Formula & Symmetry & System & Functional & Association energy for Y$_{Hf}^{0}$ + H$_{i}^{1+}$ → (Y$_{Hf}$-H$_{i}$)$^{1+}$ (energy released on pairing) [eV] & Association energy for Y$_{Hf}^{1-}$ + H$_{i}^{1+}$ → (Y$_{Hf}$-H$_{i}$)$^{0}$ (energy released on pairing) [eV] & Association energy for Y$_{Hf}^{1-}$ + H$_{i}^{1-}$ → (Y$_{Hf}$-H$_{i}$)$^{2-}$ (energy released on pairing) [eV] \\
\hline
o-HfO$_2$ & Pca2$_1$, No. 29 & Y$_{Hf}$-H$_{i}$ & PBE0 & 0.13 & 0.27 & 0.23 \\